DFT results

Pd4Se (P-42_1c, No. 114), (0 0 1) face, 11.3 Å film by r²SCAN → work function φ 4.73 eV
TiReSi, slab cut parallel to the (10-10) plane, about 8 Å thick (on the ordered crystal's own axes), with Mo for the outermost Re by r²SCAN+SOC → work function φ 4.46 eV
orthorhombic PtSi (Pnma), (100) surface, 8.5 Å film by RPBE → work function φ 4.76 eV; vs experiment: PtSi (Pnma): work function = 5.4 eV (300 K)
1T-chromium ditelluride (P-3m1, No. 164), two-dimensional crystal, 1 layer by r²SCAN+rVV10 → work function φ 5.57 eV
indium monoantimonide (InSb), slab cut parallel to the (100) plane, about 12 Å thick, with P for the outermost Sb by rVV10 → work function φ 4.92 eV
ZrCrRu2 (P4/mmm, No. 123), (1 1 0) face, 4.5 Å film by GGA-PBE → work function φ 4.12 eV
CSi3 (P3m1, No. 156), (11-20) face, 10.1 Å film by GGA-PBE → work function φ 4.51 eV
MgYTl (P-62m, No. 189), (10-10) face, 13.1 Å film by DFT-LDA → work function φ 3.15 eV
α-molybdenum digermanide, (1 0 0) face, 6.3 Å film by GGA-PBEsol → work function φ 4.79 eV
VSSe (P63mc), sheet, 2 layers by PBE+D3(BJ) (remark: doubtful) → work function φ 5.85 eV
LaGaSb2 (C2221), (110) surface, 12.8 Å film by r²SCAN → work function φ 4.44 eV
Rb2PdTe2 (Immm, No. 71), (1 0 0) face, 5.9 Å film by DFT-LDA → work function φ 3.31 eV
Li2Ag (R3m, No. 160), (11-20) face, 4.4 Å film by GGA-PBEsol → work function φ 2.88 eV
Mg6SiGe2 (Immm), (001) surface, 6.7 Å film by GGA-PBE → work function φ 3.87 eV
Pt2GeSi (P21/m), (010) surface, 7.4 Å film by GGA-PBE → work function φ 4.71 eV
2H-metallic silver, (10-10) face, 9.9 Å film by revPBE → work function φ 4.23 eV; vs experiment: Ag (Fm-3m): work function = 4.52 eV
IrCoGeSi (P2_1, No. 4), (1 0 0) face, 18.4 Å film by r²SCAN+rVV10 → work function φ 4.67 eV
L10 PdAu, (1 1 0) face, 10.0 Å film by GGA-PBE → work function φ 5.35 eV
nickel (Ni) (Fm-3m, No. 225), (0 0 1) face, 5.2 Å film by DFT-LDA → work function φ 5.11 eV; vs experiment: work function = 5.22 eV ((001) face)
elemental iron (Fe) (Fm-3m, No. 225), (1 1 1) face, 7.9 Å film by DFT-LDA (remark: doubtful) → work function φ 5.27 eV; vs experiment: Fe (bcc, Im-3m): work function = 4.81 eV (single crystal, (111) face, photoemission)
tungsten monophosphide (WP) (P-6m2, No. 187), (11-20) face, 11.3 Å film by GGA-PBEsol → work function φ 4.76 eV
lithium aluminide (LiAl), slab cut parallel to the (110) plane, about 11 Å thick, with Ag for the outermost Li by GGA-PBEsol → work function φ 4.56 eV
SrGaAl, (11-20) film, about 11 Å thick, with In for the outermost Al by AM05 → work function φ 3.41 eV
TiWSi4 (F222, No. 22), (1 1 0) face, 8.1 Å film by optB88-vdW → work function φ 4.49 eV
Hf4ZrS10, As at the S position (As_S) (site 3 of 3) in a sheet, 10% As by HSE (remark: doubtful: the cells may be in different spin or electronic states, so their differences needn't come from the stated change) → work function φ 6.62 eV
AgPAsI (Pmm2, No. 25), (1 1 0) face, 11.0 Å film by DFT-LDA (remark: doubtful: the cells may differ in a second way, such as a distortion that only some of them made, so their differences needn't come from the stated change) → work function φ 5.03 eV
Hf2SeSTe2, two-dimensional crystal by WC → work function φ 4.80 eV
CSi7 (Cm), (010) surface, 9.1 Å film by WC → work function φ 4.87 eV
Pb3Si2C3, two-dimensional crystal by GGA-PBEsol (remark: doubtful) → work function φ 4.06 eV
delta′-LiAl3 (Pm-3m), (111) surface, 16.3 Å film by r²SCAN → work function φ 3.91 eV
niobium(IV) oxide (NbO2) (C2/m, No. 12), (0 0 1) face, 12.6 Å film by GGA-PBEsol → work function φ 2.80 eV
Zr2Ag, slab cut parallel to the (001) plane, about 12 Å thick, with Hf for the outermost Zr by GGA-PBEsol → work function φ 3.93 eV